r²SCAN run on an O vacancy near the interface of amorphous Al2O3 on amorphous InGaZnO4, 2.5 Å into the amorphous InGaZnO4 from interface 2 (remark: one site in one model; shallow levels aren't counted; a nearby site is lower; a lower state of another sort isn't counted; a lower structure may be missing) finished: stable charge with the Fermi level at the VBM of amorphous InGaZnO4 = 2 e, stable charge with the Fermi level at the CBM of amorphous InGaZnO4 = 0.00 e
r²SCAN run on an O vacancy with added 2 H near the interface of amorphous SiO2 on amorphous InGaZnO4 (model 2), 1.3 Å into the amorphous InGaZnO4 from interface 2 (remark: one site in one model; shallow levels aren't counted; the passivant doesn't stay bonded at the defect) finished: stable charge with the Fermi level at the VBM of amorphous InGaZnO4 = 4 e, stable charge with the Fermi level at the CBM of amorphous InGaZnO4 = 2 e